| crystal | space group | case | functional | remark | result |
|---|---|---|---|---|---|
| NH3* decomposition to NH2* and H* on the (211) face of rhodium carrying 1.7 acetylacetonate groups per square nanometer | - | 1.78 nm² cell, acac: acetylacetonate | harmonic transition-state theory on RPBE//rev-vdW-DF2 | any barrier to entering the layer is left out | log10 of the reactive sticking probability at 300 °C, assuming no blocking by the layer -5.8 |
| diamond (carbon) | - | O_{C}-Ge_{C}, charge -2, Cs symmetry, atom: the defect's O, with 1 C and 1 Ge as neighbours | r2SCAN meta-GGA | - | valence angle ∠(C–O–Ge) 127 ° |
| MgO | Fm-3m | B on Mg's site next to Ti on Mg's site, charge -1, spin 1, about Cs symmetry, nucleus: O with 4 Mg at 1.89 to 2.09 Å and 1 Ti at 2.08 Å, 2.08 Å from the atom with the most spin | HSE06 hybrid DFT | - | principal component of A(¹⁷O) with the smallest absolute value 8.80 MHz; intermediate-magnitude principal value of the ¹⁷O hyperfine tensor 11.3 MHz; ¹⁷O A-tensor eigenvalue of largest magnitude 14.3 MHz; core correction A_1c to the ¹⁷O Fermi-contact hyperfine coupling -1.13 MHz |
| free-standing (101) slab of polar orthorhombic (Pca21) ZrO2 with 8 cation layers | - | polar axis c, at -1.5% biaxial strain, with 1 × (OH⁻ added on the positive face and H⁺ added on the negative face) per 36 Å² cell | LDA on r2SCAN+rVV10 geometries | not checked against measurements; the bare film is only metastable | H2O adsorption energy per pair of charges placed on the faces, relative to the clean slab (negative if exothermic) -3.735 eV |
| low-cristobalite SiO2(101) carrying 4.9 single silanol (≡Si–OH) sites per nm² | - | etch step (*O)SiF2(CH3) + HF(g) + NH3(g) → *OH + NH3(g) + SiF3(CH3)(g) (HF breaking the last Si-O back bond, with NH3 as the proton's relay), 1.63 nm² cell | HSE06-D3(BJ)//r2SCAN+rVV10 with a CCSD(T) cluster correction | not checked against measurements; a proton is already shared or passed in the adsorbed state | co-adsorption energy of the two reactant molecules (negative if bound) -1.51 eV |
| wurtzite GaN | P63mc | Ge on Ga's site next to Li on Ga's site, charge +1, spin 1, about C1 symmetry, nucleus: N with 3 Ga at 1.95 to 1.96 Å and 1 Li at 2.22 Å, 3.54 Å from the atom with the most spin | HSE06 hybrid DFT | - | ¹⁴N A-tensor eigenvalue of smallest magnitude -4.94 MHz; ¹⁴N principal hyperfine coupling constant (middle by magnitude) -5.27 MHz; ¹⁴N HFC tensor principal value of greatest magnitude 48.1 MHz; core-polarization contribution to the ¹⁴N isotropic hyperfine coupling constant -18.0 MHz |
| Mn-substituted β-Ga2O3 (C2/m, Mn on Ga sites, Mn/(Mn+Ga) = 4.17 at.%, 1.6×10²¹ cm⁻³) | - | periodic array of neutral dopants, site beside 6 O, at the undoped r2SCAN lattice, site symmetry m, no spin-orbit coupling | LAK on r2SCAN geometries | not checked against measurements; another form is close in energy, and other methods may prefer it | mean energy of the lowest Mn d minority-channel level in the conduction band above the VB edge 4.55 eV; minimum energy of the lowest spin-minority Mn d level in the CB, measured from the valence band maximum 4.44 eV; maximum energy of the lowest minority-spin Mn d-like conduction-band resonance above E_VBM 4.66 eV; occupancy of the lowest Mn d level in the conduction band, minority spin 0.0 %; fraction on Mn of the lowest Mn d level in the minority-spin conduction band 88 % |
| hydrogen-covered Si(001) (2×1 reconstruction, lateral strain −1.5%) | - | neutral In atom on Si's site, 2.29 nm² cell | r2SCAN+rVV10 | its k-points omit Γ, so the gap may be too wide | highest occupied level of the slab (with In in the third atomic layer (between the dimer rows), relative to vacuum) -4.98 eV; lowest unoccupied level of the slab (with In in the third atomic layer (between the dimer rows), relative to vacuum) -4.77 eV; highest occupied level of the slab (with In in the third atomic layer (under a dimer row), relative to vacuum) -5.03 eV; lowest unoccupied level of the slab (with In in the third atomic layer (under a dimer row), relative to vacuum) -4.82 eV |
| amorphous oxide with a metal composition of In:Ga:Zn = 3:2:1 | - | O atom (bonded to 2 In and 2 Ga; 3.63 Å from the defect) at interstitial H (charge -1; as a hydroxyl; nearest metals Ga at 2.4 Å, Ga at 2.5 Å, Zn at 2.5 Å, In at 2.7 Å and In at 2.7 Å) | r2SCAN meta-GGA | such values missed their lab check; a learned potential made the glass; it may ionize in a larger cell; metals trap two of the electrons, and in HSE06 such forms are almost never as stable as charge +1 | nuclear quadrupole coupling constant C_Q of ¹⁷O -2.30 MHz; asymmetry parameter η of the electric field gradient tensor 0.29 |
| Y on W's site in amorphous W39Si23N38 | - | mean over sites | PBEsol on r2SCAN geometries | not checked against measurements; a learned potential made the glass; some hops don't start from their lowest state; some hops differ from the host atom's; only 2 sites gave a value; sites were chosen for an easy hop of the host's atom | vacancy binding energy, E_b, with a neighbouring W vacancy (positive if attractive) -0.31 eV; vacancy-assisted diffusion activation energy measured from the W self-diffusion value (difference of migration barriers, less the binding to the vacancy) -0.63 eV |
| diamond-cubic germanium | Fd-3m, #227 | Sb_{Ge}-N_{Ge}, at the measured lattice, charge 0, atom: Sb with 3 Ge at 2.61 to 2.62 Å and 1 N at 3.13 Å, part of the defect | HSE06 ΔSCF on r2SCAN geometries | such values missed their lab check, which had only other elements; one k-point can split like atoms by about 0.3 eV | Sb 3d core-level binding energy shift relative to substitutional Sb on the Ge site in charge state +1 -1.00 eV |
| 3C-carborundum | - | Pt_{Si}, net spin 2 μB at charge 0 and 3 μB at charge -1 | HISS | the spin is unsure; such values missed their lab check | vertical transition energy for radiative electron capture, initial charge state 0 0.46 eV; vertical optical ionization energy, electron to the conduction band, initial charge state -1 1.10 eV; classical (Franck-Condon) emission energy for radiative hole capture at charge -1 1.66 eV; vertical absorption energy for exciting a valence band electron to the defect at charge 0 2.30 eV |
| the reaction O3* → O2* + O* on Ir(211) precovered with 1.8 CH2CHCH2 per nm² | - | 1.09 nm² cell | harmonic transition-state theory on RPBE//rev-vdW-DF2 | a stray imaginary mode, so a lower structure may lie near; an adsorbed state may be short-lived; it may split as it lands; no saddle, as the path falls straight to the products | log10(k_1/s⁻¹), forward step, T = 200 °C 12.1; log10(k_1/s⁻¹), forward step, T = 300 °C 12.1; log10(k_1/s⁻¹), forward step, T = 400 °C 12.1 |
| Hf0.5Zr0.5O2 (orthorhombic, (100) orientation) on SiO2 (amorphous) | - | O vacancy with added Cl (charge +3; 0.5 Å into the amorphous SiO2 from the interface; nearest its centre are Cl at 0.0 Å, O at 1.7 Å and O at 2.4 Å) in a stack | PBEsol on HSE06 geometries | atoms' shifts narrowly missed their lab check; one small model of the interface; the alloy is an ordered stand-in | defect-induced Zr 3d BE shift in the initial-state approximation (one atom, 3.1 Å from the defect center) 0.70 eV; defect-induced O 1s BE shift in the initial-state approximation (one atom, 3.2 Å from the defect center) 0.77 eV; defect-induced Si 2p BE shift in the initial-state approximation (one atom, 3.2 Å from the defect center) 1.11 eV; defect-induced initial-state O 1s binding-energy shift averaged over 2 atoms 3.3 Å from the defect center 0.67 eV; defect-induced O 1s BE shift in the initial-state approximation (one atom, 3.4 Å from the defect center) 0.65 eV; initial-state O 1s binding-energy shift caused by the defect (one atom 3.5 Å from the defect's centre, the 4th highest in value of 4 sorts there) 0.63 eV |
| amorphous oxide with a metal composition of In:Ga:Zn = 4:2:3 | - | O atom (bonded to 1 In, 1 Ga and 1 Zn; 3.03 Å from the defect) at interstitial H (charge -1; as a hydroxyl; nearest metals Zn at 2.4 Å, In at 2.7 Å, In at 2.8 Å, In at 2.8 Å and Ga at 3.4 Å) | r2SCAN meta-GGA | such values missed their lab check; a learned potential made the glass; it may ionize in a larger cell; metals trap two of the electrons, and in HSE06 such forms are almost never as stable as charge +1; includes a lasting rearrangement of the glass | nuclear quadrupole coupling constant C_Q of ¹⁷O 2.99 MHz; asymmetry parameter η of the electric field gradient tensor 0.62 |
| amorphous oxide with a metal composition of In:Ga:Zn = 2:1:3 | - | O atom (bonded to 2 In and 2 Zn; 3.07 Å from the defect) at an O vacancy with one H 3.7 Å away (charge +1; as H on metal; the missing O was bonded to 3 In and 2 Zn; the metals nearest to the vacant site are Zn at 2.2 Å, In at 2.2 Å, In at 2.3 Å, In at 2.5 Å and Zn at 2.5 Å) | r2SCAN meta-GGA | such values missed their lab check; a learned potential made the glass | nuclear quadrupole coupling constant C_Q of ¹⁷O -2.70 MHz; asymmetry parameter η of the electric field gradient tensor 0.57 |